{"compound": "4H-silicon carbide", "space_group": "P6_3mc", "system": "O_C-S_C", "method": "HSE06", "remark": "O_C–S_C(+4) may not be converged", "total magnetization for charge state q = +4 [μB]": 0}
{"compound": "ordered AgTe0.5S1.5", "space_group": "Cc", "system": "(0 1 0) surface, terminated by S over Ag and S, from the bulk band edges", "method": "HSE06", "EA [eV]": 3.67}
{"compound": "Ti2Ru3As2", "space_group": "R3m", "system": "(0001) surface, terminated by As over Ru and, on the other side, terminated by Ti over Ru and As", "method": "r2SCAN", "surface energy averaged over both terminations [J m-2]": 1.60, "isotropic part of the mean tensile surface stress [N/m]": -0.6}
{"compound": "HfGe2F8", "space_group": "C2/m", "system": "(2 0 1) surface, terminated by Ge over 2 F and F, from the bulk band edges", "method": "HSE06", "ionization potential [eV]": 7.83}
{"compound": "BaSr2AlO4F", "space_group": "I4/mcm", "system": "(1 0 0) surface, terminated by Sr over 2 O, from the bulk band edges", "method": "HSE06", "EA [eV]": -1.25}
{"compound": "SrGa2Sb2O7", "space_group": "R32", "system": "(10-14) surface, terminated by O over Ga, O and SbO, from the bulk band edges", "method": "r2SCAN", "EA [eV]": 2.56}
{"compound": "C40 vanadium disilicide", "space_group": "P6_422", "system": "(10-10) surface, terminated by 2 Si over Si", "method": "r2SCAN", "work function [eV]": 4.41, "experiment": "VSi2 (P6222): work function = 3.2 eV (298 K)"}
{"compound": "Gd3ONSe2", "space_group": "C2/m", "system": "(2 0 -1) surface, terminated by O over Gd", "method": "r2SCAN", "calculated surface electronic gap [eV]": 2.06}
{"compound": "La2Fe2I", "space_group": "P6_3/mmc", "system": "(10-13) surface, terminated by LaFe over LaFe and I", "method": "r²SCAN+rVV10", "μ_loc (topmost Fe atoms) [μB]": 2.69}
{"compound": "Au2O3", "space_group": "Fdd2", "system": "(010) surface, ending in O over Au", "method": "r2SCAN", "E_surf [J m-2]": 1.44}
{"compound": "ordered AgGaTe0.5Se1.5", "space_group": "C2", "system": "H_i defect, growth conditions most conducive to defect formation", "method": "r²SCAN+rVV10 with HSE06 band edges", "ΔHf (EF = E_VBM + Eg/2) [eV]": 1.56}
{"compound": "BaSrZn", "space_group": "I4mm", "system": "(1 0 3) surface, terminated by half a layer of Sr over Zn", "method": "r2SCAN", "work function [eV]": 2.63}
{"compound": "kyanite (Al2SiO5)", "space_group": "P-1", "system": "H_i defect", "method": "DD-RSH-CAM", "(+/-) CTL above the VBM [eV]": 6.54, "(+/-) CTL below the CBM [eV]": 3.45}
{"compound": "BaMg2Ti2O7", "space_group": "Imm2", "system": "(0 1 0) surface, terminated by TiO2 over BaO, from the bulk band edges", "method": "r2SCAN", "EA [eV]": 3.73}
{"compound": "Ca2Mg2In2N", "space_group": "I4_1/amd", "system": "(1 0 1) surface, terminated by Mg over CaN, Mg and In", "method": "r2SCAN", "half the trace of the surface stress tensor (tensile positive) [N/m]": 1.1}
{"compound": "rutile germanium dioxide", "system": "H_i migration, q=+1", "method": "HSE06", "remark": "this method missed its lab check", "diffusion barrier along [0 0 1] [eV]": 0.74}
{"compound": "BaGe2As2", "space_group": "P42mc", "method": "r²SCAN+rVV10", "energy above the ground-state hull [meV atom⁻¹]": 0.0, "atomisation energy per atom [eV per atom]": 3.93, "density ρ [g cm⁻³]": 5.43, "experiment": "density = 5.37 g/cm³ (single crystal, measured density)"}
{"compound": "NiAs-type MgTe", "space_group": "P63/mmc", "system": "F on Te's site", "method": "r²SCAN+rVV10 with HSE06 band edges", "(+/0) CTL above the VBM [eV]": 1.50, "(+/0) CTL below the CBM [eV]": 0.01}
{"compound": "Fe2GeO5", "space_group": "P-1", "system": "(0 1 1) surface, terminated by O over O and Fe, from the bulk band edges", "method": "r²SCAN+U", "ionization potential [eV]": 7.49}
{"compound": "Ba3Si4", "space_group": "P4_2/mnm", "system": "V_Si^0 defect, Wyckoff 8i, x = 0.1, y = 0.7, z = 0, silicon-rich growth", "method": "r2SCAN", "E_f (unrelaxed) [eV]": 1.68, "variation of the total magnetic moment [μB]": 0.0}
{"compound": "GdPt4In", "space_group": "F-43m", "system": "(1 0 0) surface, terminated by half a layer of Gd over 2 Pt", "method": "r2SCAN", "E_surf [J m-2]": 1.37}
{"compound": "SrLaAsSe", "space_group": "R3m", "system": "V_Sr defect, growth conditions most conducive to defect formation", "method": "r²SCAN+rVV10 with HSE06 band edges", "ΔHf (EF = E_VBM + Eg/2) [eV]": 2.50}
{"compound": "ScMg2Rh", "space_group": "I4/mmm", "system": "(1 0 1) surface, terminated by Sc over Rh", "method": "r2SCAN", "work function [eV]": 3.25}
{"compound": "Zr2Sb", "space_group": "I4/mmm", "system": "(110) surface, ending in half a plane of Zr over ZrSb", "method": "r2SCAN", "half the trace of the surface stress tensor (tensile positive) [N/m]": 2.2}